1. SnAgLa<sub>4</sub>O (No. 63): r²SCAN volume-normalized absorption cross section of a small nanosphere in water (400–700 nm) 24 μm²/μm³, volume-normalized absorption cross section of a small nanosphere in water (700–1350 nm) 6.5 μm²/μm³
2. GaMgCu<sub>2</sub>S<sub>4</sub> (No. 121): r²SCAN volume-normalized absorption cross section of a small nanosphere in water (400–700 nm) 2.4 μm²/μm³, volume-normalized absorption cross section of a small nanosphere in water (700–1350 nm) 16 μm²/μm³
3. RhLa<sub>2</sub>As<sub>2</sub> (No. 194): r²SCAN+rVV10 volume-normalized absorption cross section of a small nanosphere in water (400–700 nm) 16 μm²/μm³, volume-normalized absorption cross section of a small nanosphere in water (700–1350 nm) 8.1 μm²/μm³
4. Cu2AsO4 (I41/amd): r²SCAN+U volume-normalized absorption cross section of a small nanosphere in water (400–700 nm) 3.5 μm²/μm³, volume-normalized absorption cross section of a small nanosphere in water (700–1350 nm) 10 μm²/μm³
5. Ca2S (R-3m): r²SCAN+rVV10 volume-normalized absorption cross section of a small nanosphere in water (400–700 nm) 25 μm²/μm³, volume-normalized absorption cross section of a small nanosphere in water (700–1350 nm) 23 μm²/μm³
6. Sr2AuAl7 (P4mm): r²SCAN volume-normalized absorption cross section of a small nanosphere in water (400–700 nm) 11 μm²/μm³, volume-normalized absorption cross section of a small nanosphere in water (700–1350 nm) 4.8 μm²/μm³
7. Sr2Ga3Al5 (Ibam): r²SCAN volume-normalized absorption cross section of a small nanosphere in water (400–700 nm) 9.3 μm²/μm³, volume-normalized absorption cross section of a small nanosphere in water (700–1350 nm) 4.3 μm²/μm³
8. SnLa<sub>3</sub>O<sub>6</sub> (No. 36): r²SCAN volume-normalized absorption cross section of a small nanosphere in water (400–700 nm) 4.5 μm²/μm³, volume-normalized absorption cross section of a small nanosphere in water (700–1350 nm) 4.3 μm²/μm³
9. Y6IrSe3S2 (C2/m): r²SCAN volume-normalized absorption cross section of a small nanosphere in water (400–700 nm) 23 μm²/μm³, volume-normalized absorption cross section of a small nanosphere in water (700–1350 nm) 14 μm²/μm³
10. InFe<sub>4</sub>Nb (No. 216): r²SCAN volume-normalized absorption cross section of a small nanosphere in water (400–700 nm) 12 μm²/μm³, volume-normalized absorption cross section of a small nanosphere in water (700–1350 nm) 4.3 μm²/μm³
11. Cu<sub>4</sub>Ta<sub>5</sub>Ge<sub>4</sub> (No. 87): r²SCAN volume-normalized absorption cross section of a small nanosphere in water (400–700 nm) 13 μm²/μm³, volume-normalized absorption cross section of a small nanosphere in water (700–1350 nm) 4.5 μm²/μm³
12. Hf2TiPd2Al5 (P4/mbm): r²SCAN volume-normalized absorption cross section of a small nanosphere in water (400–700 nm) 15 μm²/μm³, volume-normalized absorption cross section of a small nanosphere in water (700–1350 nm) 4.5 μm²/μm³
13. Pd<sub>7</sub>MgAs<sub>2</sub>Te<sub>2</sub> (No. 139): r²SCAN volume-normalized absorption cross section of a small nanosphere in water (400–700 nm) 18 μm²/μm³, volume-normalized absorption cross section of a small nanosphere in water (700–1350 nm) 3.7 μm²/μm³
14. Rh<sub>2</sub>NiMo (No. 59): r²SCAN volume-normalized absorption cross section of a small nanosphere in water (400–700 nm) 5.9 μm²/μm³, volume-normalized absorption cross section of a small nanosphere in water (700–1350 nm) 2.5 μm²/μm³
15. V<sub>3</sub>SiC (No. 62): r²SCAN volume-normalized absorption cross section of a small nanosphere in water (400–700 nm) 14 μm²/μm³, volume-normalized absorption cross section of a small nanosphere in water (700–1350 nm) 4.4 μm²/μm³
16. PdNiMg<sub>2</sub>As<sub>2</sub> (No. 72): r²SCAN volume-normalized absorption cross section of a small nanosphere in water (400–700 nm) 12 μm²/μm³, volume-normalized absorption cross section of a small nanosphere in water (700–1350 nm) 15 μm²/μm³
17. AlBa<sub>4</sub>Sb<sub>4</sub> (No. 137): r²SCAN+rVV10 volume-normalized absorption cross section of a small nanosphere in water (400–700 nm) 11 μm²/μm³, volume-normalized absorption cross section of a small nanosphere in water (700–1350 nm) 4.4 μm²/μm³
18. Ga<sub>5</sub>CuSc<sub>6</sub> (No. 65): r²SCAN volume-normalized absorption cross section of a small nanosphere in water (400–700 nm) 14 μm²/μm³, volume-normalized absorption cross section of a small nanosphere in water (700–1350 nm) 3.5 μm²/μm³
19. Ir<sub>2</sub>NiLa<sub>4</sub> (No. 12): r²SCAN volume-normalized absorption cross section of a small nanosphere in water (400–700 nm) 16 μm²/μm³, volume-normalized absorption cross section of a small nanosphere in water (700–1350 nm) 6.5 μm²/μm³
20. Cu2Au6Ga (P42/mnm): r²SCAN volume-normalized absorption cross section of a small nanosphere in water (400–700 nm) 26 μm²/μm³, volume-normalized absorption cross section of a small nanosphere in water (700–1350 nm) 1.6 μm²/μm³
21. Zn<sub>2</sub>Nb<sub>4</sub>C (No. 227): r²SCAN volume-normalized absorption cross section of a small nanosphere in water (400–700 nm) 12 μm²/μm³, volume-normalized absorption cross section of a small nanosphere in water (700–1350 nm) 4.1 μm²/μm³
22. CaGeSi (No. 166): r²SCAN volume-normalized absorption cross section of a small nanosphere in water (400–700 nm) 7.2 μm²/μm³, volume-normalized absorption cross section of a small nanosphere in water (700–1350 nm) 1.5 μm²/μm³
23. SnMg<sub>3</sub>La<sub>4</sub> (No. 166): r²SCAN volume-normalized absorption cross section of a small nanosphere in water (400–700 nm) 17 μm²/μm³, volume-normalized absorption cross section of a small nanosphere in water (700–1350 nm) 4.8 μm²/μm³
24. TaNb3Ir4 (Pmma): r²SCAN volume-normalized absorption cross section of a small nanosphere in water (400–700 nm) 10 μm²/μm³, volume-normalized absorption cross section of a small nanosphere in water (700–1350 nm) 4.7 μm²/μm³
25. LaRaBr<sub>4</sub> (No. 15): r²SCAN+rVV10 volume-normalized absorption cross section of a small nanosphere in water (400–700 nm) 9.0 μm²/μm³, volume-normalized absorption cross section of a small nanosphere in water (700–1350 nm) 5.7 μm²/μm³
26. Bi<sub>2</sub>ZnMgBa (No. 156): r²SCAN+rVV10 volume-normalized absorption cross section of a small nanosphere in water (400–700 nm) 8.4 μm²/μm³, volume-normalized absorption cross section of a small nanosphere in water (700–1350 nm) 1.5 μm²/μm³
27. Pd<sub>7</sub>SbTe<sub>2</sub> (No. 139): r²SCAN volume-normalized absorption cross section of a small nanosphere in water (400–700 nm) 26 μm²/μm³, volume-normalized absorption cross section of a small nanosphere in water (700–1350 nm) 6.2 μm²/μm³
28. Zr<sub>2</sub>SeS<sub>2</sub> (No. 12): r²SCAN volume-normalized absorption cross section of a small nanosphere in water (400–700 nm) 23 μm²/μm³, volume-normalized absorption cross section of a small nanosphere in water (700–1350 nm) 10 μm²/μm³
29. Li3CdSi (Cmcm): r²SCAN volume-normalized absorption cross section of a small nanosphere in water (400–700 nm) 9.0 μm²/μm³, volume-normalized absorption cross section of a small nanosphere in water (700–1350 nm) 11 μm²/μm³
30. SnAl<sub>3</sub>Y<sub>2</sub> (No. 25): r²SCAN volume-normalized absorption cross section of a small nanosphere in water (400–700 nm) 14 μm²/μm³, volume-normalized absorption cross section of a small nanosphere in water (700–1350 nm) 3.9 μm²/μm³
31. Zn<sub>2</sub>Mg<sub>2</sub>BaGe<sub>2</sub> (No. 166): r²SCAN volume-normalized absorption cross section of a small nanosphere in water (400–700 nm) 9.2 μm²/μm³, volume-normalized absorption cross section of a small nanosphere in water (700–1350 nm) 3.7 μm²/μm³
32. Pt<sub>3</sub>Te<sub>2</sub> (No. 15): r²SCAN volume-normalized absorption cross section of a small nanosphere in water (400–700 nm) 15 μm²/μm³, volume-normalized absorption cross section of a small nanosphere in water (700–1350 nm) 4.6 μm²/μm³